First-principles data

When SiH₄* → SiH₃* + H* over Si-terminated NiSi₂(111) in the presence of 5.2 CH₂CHCH₂ per nm² (supercell area of 1.15 nm²) is calculated with rev-vdW-DF2 (remark: this method missed its lab check on clean surfaces' barriers; the surface itself rearranges; the layer has a lower arrangement that the search missed; the search may have missed a lower arrangement of the layer), the Ea from the adsorbed reactant is 1.41 eV and the Ea of the reverse step, with the products adsorbed apart as the reference is 1.94 eV.

We ran r²SCAN on polar orthorhombic (Pca21) Hf0.5Zr0.5O2 with Sr on 3.12% of the cation sites and compensating vacancies on 1.56% of the O sites ((111) film at -1% biaxial strain, one quasi-random Zr16Hf15SrO63 cell, uniform polarization reversal with the polar and spacer layers swapping roles) (remark: the same calculation in r2SCAN+rVV10 missed its lab check; real films switch at far lower fields) and found that its intrinsic coercive field for forward switching, from the steepest slope of the energy path is 10.3 MV/cm and its homogeneous-switching coercive field from the path's steepest slope, backward is 8.3 MV/cm.

When an O atom (bonded to 3 Ga at 1.89 to 1.90 Å) in amorphous Ga₂O₃ (a-Ga₂O₃) (pristine, quenched model 7) is calculated with HSE06 on r2SCAN geometries (remark: such values missed their lab check; a learned potential made the glass), the C_Q (e²qQ/h) of ¹⁷O is 5.95 MHz.

We ran harmonic transition-state theory on optB88-vdW//rev-vdW-DF2 on MoOCl₄* → MoOCl₃* + Cl* over Si-terminated Mo₃Si(110) in the presence of 3.0 N(CH₃)₂ per nm² (supercell area of 1.35 nm²) (remark: the same calculation in rev-vdW-DF2 missed its lab check on clean surfaces' barriers; the layer rearranges into a higher form than its reference, and a lower one may exist; may be too fast, as any rise to the separated fragments isn't counted) and found that its log₁₀ of the forward rate constant kf (s⁻¹) at 200 °C is 10.2, its log₁₀ of the forward rate constant kf (s⁻¹) at 300 °C is 10.6, its log₁₀ of the forward rate constant kf (s⁻¹) at 400 °C is 10.9 and its log10(sr) at 300 °C, with sr the reactive sticking coefficient without blocking by the layer is 0.0.